compound & space group & case & functional & result \\
\hline
PbCoO6At (11-20) & P312 & 5.2 Å thick & r²SCAN & computed E$_{g}$ 0.4 eV \\
HgPd$_{2}$MgSr & F222, No. 22 & - & PBEsol & DOS within ~0.4 eV of E$_{F}$ 0.358 states/eV per atom \\
La$_{6}$GeTe$_{5}$ & C2/m, No. 12 & Br$_{Te}$ (site 3 of 3), 1 in 15 & PET-OMAD-S (machine-learned potential) & substitution energy -0.1 eV \\
In5Ga3PAs7 & Pmm2 & Si substituting for Ga (next to 3 As and 1 P), 1 in 6 & SevenNet-0 (machine-learned potential) & substitution energy 0.7 eV \\